hexagonal scandium mononitride in P63/mmc was studied in r²SCAN (remark: doubtful: it includes the strain energy of another functional's geometry), where its relative energy (rocksalt phase = 0) equals 344.9 meV/atom.
monoclinic Ti2WHfC4 in C2/m was studied in SevenNet-0 (machine-learned potential), where its frequency of the lowest Γ-point optical mode (negative values denote imaginary frequencies) equals 84.02 cm-1.
Within GGA-PBEsol, cubic sodium selenoantimonate (+2% equibiaxial strain in (001)) (remark: without LO-TO splitting) is found to have a top zone-centre optical mode of 245 cm-1.
Within MACE-MPA-0 (machine-learned potential), Sc2GaAl3N6 in Cm is found to have a heat of formation of -1.21 eV/atom.
A two-dimensional (2D) nanosheet of arsenic(III) telluride (+1.5% uniaxial strain along the shortest lattice vector, other dimensions fixed) was studied in PET-MAD-S 1.6+D3(BJ) (machine-learned potential), where its frequency of the lowest Γ-point optical mode (negative values denote imaginary frequencies) equals 25.68 cm-1.
Within GGA-PBE, trigonal GaBaGeH in P3m1 is found to have a frequency of the lowest Γ-point optical mode (negative values denote imaginary frequencies) of 96.42 cm-1.
Within r²SCAN, cubic Ti2BiKO6 in Fm-3m is found to have a volume per atom of 11.8 Å^3/atom.
Within SevenNet-l3i5 (machine-learned potential), NaGaOS in P3m1 is found to have a volume per atom of 17.8 Å^3/atom.
Within PBE+D3(BJ), trigonal In4TeSeS2 in P3m1 (+1% equibiaxial strain in (0001)) is found to have an a-axis length of 4.074 Å, a lattice parameter c of 32.96 Å, a calculated density of 5.118 g cm⁻³, a mean nearest-neighbour (NN) spacing of 2.658 Å, a d_min(In–first shell) of 2.577 Å and a maximum distance from In to its first-shell neighbors of 2.809 Å.
tetragonal As2Sr2CaCu2O8 in I4/mmm was studied in PBE+D3(BJ) (remark: without LO-TO splitting), where its top zone-centre optical mode equals 725 cm-1.
rhombohedral B6N5As in R32 was studied in GFN1-xTB (tight binding), where its incompressibility equals 135 GPa.
cubic Ag3V in Pm-3m (+1% [111] uniaxial strain) was studied in DFT-LDA, where its average DOS within approximately ±0.2 eV of the Fermi level equals 0.776 states/eV per atom, its avg. Fermi velocity vF equals 3.231 10⁵ m/s, its spin polarization P close to the Fermi level equals 33.02 % and its maximum site-projected spin moment equals 2.627 μ_B.
tetragonal HgCd2S3 in I-4m2 (+1% equibiaxial strain in (001)) was studied in GGA-PBEsol (remark: without LO-TO splitting), where its top zone-centre optical mode equals 277 cm-1.
Dy4Cr3Si6 in R-3m was studied in GGA-PBE (remark: 4f levels left out), where its theoretical k-mesh bandgap (can be wider than the actual bandgap, values under 0.1 eV given as 0) equals 0.00 eV.
cubic bismuth trioxide in Fd-3m (-0.5% equibiaxial strain in (111)) was studied in rev-vdW-DF2, where its theoretical direct gap Eg,dir equals 2.413 eV. As measured, unstrained Bi2O3 (β, tetragonal, P-421c) has a band gap of 2.58 eV.
LuGaAl2O6 in R3 (-1.2% biaxial strain in the (10-10) plane) was studied in CHGNet 0.3.0 (machine-learned potential), where its volume per atom equals 10.0 Å^3/atom.